Simulation summary

r2SCAN+rVV10 predicts that Sn2Ir3Th (P6/mmm, no. 191) has a mass per unit volume of 14.72 g/cm^3, a decomposition energy (negative if stable) of 183 meV per atom, a cohesive energy Ec of 6.43 eV per atom and a DOS at the Fermi level of 0.41 per eV per atom.
DFT (r2SCAN) gives ZrSiO4 (I41/amd) a mass per unit volume of 4.63 g/cm^3 and a decomposition energy (negative if stable) of -41 meV per atom. When it is measured, the density is 4.56 g/cm³ (tetragonal, 293 K).
DFT (r2SCAN) predicts that Al2Ni3Si (P2_12_12_1, no. 19) has a mass per unit volume of 6.15 g/cm^3, a decomposition energy (negative if stable) of 2 meV per atom, a cohesive energy Ec of 4.91 eV per atom and a DOS at the Fermi level of 0.34 per eV per atom.
DFT-PBE gives CsPtSn4 (I4/mcm) a mass per unit volume of 6.64 g/cm^3, a decomposition energy (negative if stable) of 27 meV per atom, a cohesive energy Ec of 3.48 eV per atom and a DOS at the Fermi level of 0.56 per eV per atom.
DFT (r2SCAN) gives ReRh2Ir (Cmcm) a mass per unit volume of 17.35 g/cm^3, a decomposition energy (negative if stable) of 59 meV per atom, a cohesive energy Ec of 6.51 eV per atom and a DOS at the Fermi level of 0.94 per eV per atom.
DFT (r2SCAN) predicts that Hf4In2N3 (P-3m1, no. 164) has a mass per unit volume of 11.89 g/cm^3, a decomposition energy (negative if stable) of 62 meV per atom, a cohesive energy Ec of 6.27 eV per atom and a DOS at the Fermi level of 0.35 per eV per atom.
r2SCAN+rVV10 gives MgTlCl3 (Pnma, no. 62) a mass per unit volume of 4.45 g/cm^3, a decomposition energy (negative if stable) of 22 meV per atom and a cohesive energy Ec of 3.45 eV per atom.
DFT (r2SCAN) gives RhKGe (Pnma, no. 62) a mass per unit volume of 4.11 g/cm^3, a decomposition energy (negative if stable) of 271 meV per atom, a cohesive energy Ec of 3.60 eV per atom and a DOS at the Fermi level of 0.39 per eV per atom.
DFT (r2SCAN) predicts that K2CdO2 (I4/mmm) has a mass per unit volume of 3.49 g/cm^3, a decomposition energy (negative if stable) of 54 meV per atom and a cohesive energy Ec of 2.93 eV per atom.
vdW-DF3-opt2 gives GaTbI (P-3m1, no. 164) a mass per unit volume of 6.93 g/cm^3, a decomposition energy (negative if stable) of -71 meV per atom and a DOS at the Fermi level of 0.23 per eV per atom.
DFT (r2SCAN) gives Al2Ga4La3Sr (Pmmn, no. 59) a mass per unit volume of 5.22 g/cm^3, a decomposition energy (negative if stable) of 22 meV per atom, a cohesive energy Ec of 3.85 eV per atom and a DOS at the Fermi level of 0.56 per eV per atom.
r2SCAN+rVV10 predicts that Zn3S2F2 (I-4m2, no. 119) has a mass per unit volume of 4.25 g/cm^3, a decomposition energy (negative if stable) of 38 meV per atom and a cohesive energy Ec of 3.49 eV per atom.
DFT (r2SCAN) gives HfGeO4 (I4_1/a, no. 88) a mass per unit volume of 8.44 g/cm^3, a decomposition energy (negative if stable) of -18 meV per atom and a cohesive energy Ec of 6.43 eV per atom.
DFT (r2SCAN) gives ZrMg3 (Fm-3m, no. 225) a mass per unit volume of 3.15 g/cm^3, a decomposition energy (negative if stable) of 119 meV per atom, a cohesive energy Ec of 2.60 eV per atom and a DOS at the Fermi level of 0.44 per eV per atom.
r2SCAN+rVV10 predicts that K2B3ON3 (P321, no. 150) has a mass per unit volume of 2.13 g/cm^3 and a cohesive energy Ec of 5.51 eV per atom.
DFT (r2SCAN) gives UAl4 (Imma) a mass per unit volume of 6.04 g/cm^3, a decomposition energy (negative if stable) of -2 meV per atom, a cohesive energy Ec of 4.20 eV per atom and a DOS at the Fermi level of 0.33 per eV per atom. As measured, it has a density of 6 g/cm³ (293 K).